First-principles data

amorphous form of InGaZnO$_4$, Zn atom (bonded to 4 O; to 5 O without the defect; 2.41 Å from the defect) at an O vacancy holding one H (charge +1; as H on metal; the missing O was bonded to 1 In, 1 Ga and 2 Zn; nearest metals Ga at 2.0 Å, Zn at 2.2 Å, Zn at 2.4 Å, In at 3.0 Å and Ga at 3.1 Å) by LAK on r2SCAN geometries (remark: such values missed their lab check; a learned potential made the glass) => quadrupole coupling C_Q of ⁶⁷Zn 28.5 MHz
amorphous In-Ga oxide (In:Ga = 1:1), Ga atom (bonded to 4 O; 3.76 Å from the defect) at an O vacancy holding one H (charge +1; as H on metal; the missing O was bonded to 2 In and 2 Ga; nearest metals In at 2.2 Å, Ga at 2.4 Å, Ga at 2.4 Å, In at 2.8 Å and Ga at 3.4 Å) by DFT-r2SCAN (remark: such values missed their lab check; a learned potential made the glass; the sign means little, as η is near 1) => quadrupole coupling C_Q of ⁷¹Ga 26.7 MHz, field-gradient asymmetry η 0.91
dissociative electron attachment to gas-phase NHF yielding NF⁻ + H by B2GP-PLYP-D3(BJ)//ωB97X-D3(BJ) (remark: not checked against measurements) => thermochemical threshold energy at 0 K 2.91 eV
clean Si(001)-2×1, strained by +1.5% in its plane, reaction Ge2H6(g) → GeH3* + GeH3* (dissociative adsorption; the two halves go to facing atoms of two dimer rows) at whichever two nearby dimer atoms give the lowest path (bare Si and bare Si), 2.44 nm² cell by rev-vdW-DF2//r2SCAN+rVV10 (remark: not checked against measurements) => adsorption energy before reaction (negative if bound) -0.49 eV, reaction energy (from the separated reactants to the product, at the best site found) -2.40 eV
α-cristobalite SiO$_2$(101) surface with 4.9 single silanol groups per nm², C atom (in a molecule with no bond to the surface; bonded to 3 H and N; one of 6 alike) of intact adsorbed HfCp(NMe2)3, surface coverage 0.61 nm⁻² by r2SCAN ΔSCF on r2SCAN+rVV10 geometries (remark: its lab check passed, but had no case like this) => core-level C 1s binding energy (from the vacuum level of the adsorbate-free surface, calibrated to one measured line) 291.36 eV
the reaction SiCl2I2* → SiClI2* + Cl* on Si-terminated C49-TiSi2(021) (axes a < c < b) by harmonic transition-state theory on optB88-vdW//rev-vdW-DF2 (remark: the same calculation in rev-vdW-DF2 missed its lab check on barriers; the surface itself rearranges; an adsorbate has partly split; a lower path, on which other bonds change too, may exist) => log10 of the backward rate constant in s⁻¹ (300 °C, per site at unit coverages) -3.1
clean (0001) surface of ruthenium, C atom (bonded to 3 F, and to Ru of the surface) of intact adsorbed CF3, surface coverage 0.99 nm⁻² by r2SCAN ΔSCF on r2SCAN+rVV10 geometries (remark: not checked against measurements) => core-level C 1s binding-energy shift (relative to C bonded to 4 H in gaseous CH4, after adding the adsorbate-free surface's work function) 3.70 eV, initial-state part of the C 1s shift (relative to C bonded to 4 H in gaseous CH4, after adding the adsorbate-free surface's work function) 7.16 eV, final-state (screening) part of the C 1s shift (relative to C bonded to 4 H in gaseous CH4, after adding the adsorbate-free surface's work function) -3.46 eV
metal-insulator-metal stack of monoclinic (010) HfO$_2$ with (001) TiN electrodes, O atom (bonded to 3 Hf at 2.04 to 2.16 Å; 3.1 Å from the defect's centre; 4.4 Å into the monoclinic HfO2(010) from the electrode's outer plane) at N on O's site (2.1 Å into the monoclinic HfO2(010) from the electrode's outer plane) in a stack by LAK ΔSCF on r2SCAN geometries (remark: atoms' shifts narrowly missed their lab check; one small model of the interface; the stack has a lower, rebuilt form; includes a wider rearrangement of the stack; atoms move off their sites) => core-level O 1s binding-energy shift (relative to the same atom without the defect) 0.97 eV